Simulation summary

ZrTiCN (R3m, rhombohedral) by r2SCAN → unit cell dimension a 3.169 Å, c-axis length 15.50 Å
SnTiSe4 (Imma, orthorhombic), (110) slab, thickness t = 10.4 Å by PBEsol → mean nearest-neighbour (NN) spacing 2.511 Å, film thickness t from the outermost nuclear positions 8.656 Å, shortest interatomic distance 2.400 Å
WSSe (P-3m1), sheet, 1 layer by HSEsol (remark: doubtful) → E_vac − E_CBM 3.16 eV
Pt2Ge3 (Pnma, orthorhombic) by PBE → electronic density of states near the Fermi level (within about 0.4 eV) 0.260 states/eV per atom
ScGa3Al2N6 (Cm), C substituting for N (next to 2 Ga and 2 Sc), 8.33% C by LDA → net magnetic moment of the simulation cell (spin only) 1 μB, largest atomic spin magnetic moment 0.632 μB
NbTa2N3 (P-62c, hexagonal) by LDA (remark: doubtful: it includes the strain energy of another functional's geometry) → ΔH_f -1.77 eV atom⁻¹
WTaS2Se2 (P3m1, trigonal), Br_Se defect (next to 3 W), 1/8 substitution by PET-OMat-S (machine-learned potential) (remark: doubtful: it includes the strain energy of another functional's geometry) → ΔE_sub 1.06 eV
AgZr2, film, in (001) orientation,, ≈12-Å-thick layer by WC → vacuum work function 3.11 eV
ceria (CeO2), N_O defect, 1/16 substitution by PBEsol → unit cell dimension a 5.406 Å, average nearest-neighbor distance at the 4-coordinate dopant site 2.348 Å, volume change per atom 0.444 %
WVS2Se2 (P-6m2), P substituting for Se, 1 in 8 by PBE+D3(BJ) → unit cell dimension a 3.195 Å, c-axis length 12.24 Å, average nearest-neighbor distance at the 3-coordinate dopant site 2.328 Å, volume change per atom -1.200 %
AlAgTe2 (Pm, monoclinic), Cd_Ag defect (site 3 of 4), doped with 25% cadmium by PBEsol → unit cell dimension a 7.700 Å, lattice parameter b 7.836 Å, c-axis length 7.232 Å, average nearest-neighbor distance at the 4-coordinate dopant site 2.884 Å, volume change per atom 1.226 %
hexagonal Li3P, (11-20) slab, thickness t = 4.2 Å by HSE06@PBE → calculated E_gap 1.43 eV